Calculated properties

HSE06 gives the W_Ga defect in zinc-blende gallium monoarsenide (charge 0, spin 1/2, about D2d symmetry, nucleus: W with 4 As at 2.45 Å, part of the defect and with the most spin) (remark: transition-metal guests' couplings missed their lab check; the ground state is unsure; much of the isotropic part may be the PAW potential's error; the PAW potential made test molecules' isotropic parts too large; the orbital term is left out, and may be large; the isotropic part lacks core polarization; in a test radical the isotropic part was over 25% off the all-electron value) a tungsten-183 principal hyperfine parameter of least magnitude of -9.67 MHz, a principal ¹⁸³W hyperfine coupling constant (second largest in magnitude) of -72.2 MHz and a ¹⁸³W hyperfine coupling A_zz (principal component with the largest absolute value) of -72.2 MHz.
HSE06 gives Sr_Hf–W_Hf in monoclinic hafnium(IV) oxide (charge +1, spin 1/2, about C1 symmetry, nucleus: W with 7 O at 1.80 to 2.24 Å, part of the defect, 3.87 Å from the atom with the most spin) (remark: transition-metal guests' couplings missed their lab check; this charge is never the stable one; the PAW potential made test molecules' isotropic parts too large; the isotropic part lacks core polarization; in a test radical the isotropic part was over 25% off the all-electron value) a tungsten-183 principal hyperfine parameter of least magnitude of 0.02 MHz, a principal ¹⁸³W hyperfine coupling constant (second largest in magnitude) of -0.08 MHz and a ¹⁸³W hyperfine coupling A_zz (principal component with the largest absolute value) of -0.13 MHz.